rhombohedral carbon (R$\bar{3}$m, no. 166), isolated sheet, 1 ML by rev-vdW-DF2 -> cleavage energy E$_{cl}$ 0.32 J/m²
orthorhombic BiSbSe$_2$I$_2$ (Pmc2$_1$, no. 26), isolated sheet, 2 monolayers by PET-OMAD-S+D3(BJ) (machine-learned potential) -> cleavage energy E$_{cl}$ 0.92 J/m²
rhombohedral antimony selenide, isolated sheet, 2 monolayers by SevenNet-0+D3(BJ) (machine-learned potential) -> cleavage energy E$_{cl}$ 0.43 J/m²
TiSSe (P3m1), sheet, 1 layer by PBE+D3(BJ) -> cleavage energy E$_{cl}$ 0.54 J/m²